{"compound": "PtPdGeSi (001) surface", "space_group": "No. 11", "system": "12.2 Å film", "method": "r2SCAN meta-GGA", "vacuum work function [eV]": 4.64}
{"compound": "NiCu5 (110) surface", "space_group": "No. 123", "system": "7.1 Å film", "method": "rSCAN", "vacuum work function [eV]": 4.75}
{"compound": "NiO (001) surface", "space_group": "No. 225", "system": "12.3 Å film", "lab value": "NiO (Fm-3m): work function 4.87 eV (Richardson constant A = 9.1e-2 A/cm2/K2, thermionic emission)", "method": "DFT (PBE)", "remark": "doubtful", "vacuum work function [eV]": 4.42}
{"compound": "Al (111) surface", "system": "14.0 Å film", "lab value": "work function 4.3 eV (single crystal, (111) face)", "method": "DFT (PBE)", "vacuum work function [eV]": 4.01}
{"compound": "AgAl3 (001) surface", "space_group": "No. 12", "system": "9.6 Å film", "method": "DFT (PBEsol)", "vacuum work function [eV]": 4.14}
{"compound": "Ti2HfCN2 (110) surface", "space_group": "No. 139", "system": "8.8 Å film", "method": "r2SCAN meta-GGA", "vacuum work function [eV]": 2.93}
{"compound": "TiNiGe2", "space_group": "Pmn21", "system": "(010) surface, 11.5 Å film", "method": "r2SCAN meta-GGA", "vacuum work function [eV]": 4.04}
{"compound": "Ti2CrN3 (001) surface", "space_group": "No. 71", "system": "4.4 Å film", "method": "DFT (PBEsol)", "vacuum work function [eV]": 3.60}
{"compound": "TiSi (010) surface", "space_group": "No. 65", "system": "8.3 Å film", "method": "DFT (PBEsol)", "vacuum work function [eV]": 3.66}
{"compound": "orthorhombic PdGe (010) surface", "system": "3.6 Å film", "method": "r2SCAN meta-GGA", "vacuum work function [eV]": 4.95}
{"compound": "fluorite-type LuH2 (110) surface", "system": "7.1 Å film", "method": "DFT (PBE)", "vacuum work function [eV]": 1.99}
{"compound": "hcp Ni", "space_group": "P63/mmc", "system": "(0001) surface, 18.1 Å film", "lab value": "Ni (Fm-3m): work function 5.01 eV (outgassed surface, photoelectric threshold)", "method": "DFT (PBEsol)", "vacuum work function [eV]": 5.24}
{"compound": "ZrMoS4", "space_group": "No. 59", "system": "2D slab, 1 layer", "method": "PBE+D3(BJ)", "vacuum work function [eV]": 6.14}
{"compound": "WC-type MoP (11-20) surface", "system": "9.7 Å film", "method": "DFT (PBE)", "vacuum work function [eV]": 4.59}
{"compound": "Nb2C", "system": "(10-10) film, about 8 Å thick, with Ta for the outermost Nb", "method": "DFT (PBEsol)", "vacuum work function [eV]": 3.74}
{"compound": "Sr2N", "space_group": "R-3m", "system": "(11-20) surface, 5.7 Å film", "method": "r²SCAN+D3(BJ)", "vacuum work function [eV]": 2.25}
{"compound": "ordered W0.5Mo0.5S2", "system": "Bi_{Mo} in a sheet, 25% Bi", "method": "DFT (PBEsol)", "vacuum work function [eV]": 5.53}
{"compound": "CoSi2", "system": "(111) slab, about 12 Å thick, with V for the outermost Si", "method": "PW91", "vacuum work function [eV]": 3.44}
{"compound": "Zr4TiC5", "space_group": "C2/m", "system": "(100) surface, 14.2 Å film", "method": "r2SCAN meta-GGA", "vacuum work function [eV]": 3.43}
{"compound": "SiGeC2", "space_group": "P4/mmm", "system": "(110) surface, 8.5 Å film", "method": "DFT (PBE)", "vacuum work function [eV]": 4.48}
{"compound": "PdBiSb (001) surface", "space_group": "No. 2", "system": "12.6 Å film", "method": "DFT (PBE)", "vacuum work function [eV]": 3.98}
{"compound": "FeNiB", "space_group": "Ima2", "system": "(010) surface, 5.0 Å film", "method": "vdW-DF-cx", "vacuum work function [eV]": 3.75}
{"compound": "BiSb3Se2Te4", "system": "Sb_{Se}^0 (next to 1 Bi and 5 Sb) in a sheet, 20-atom cell", "method": "DFT (PBEsol)", "vacuum work function [eV]": 4.89}
{"compound": "Hf3CoPd2Ge3 (010) surface", "space_group": "No. 38", "system": "17.7 Å film", "method": "r2SCAN meta-GGA", "vacuum work function [eV]": 3.66}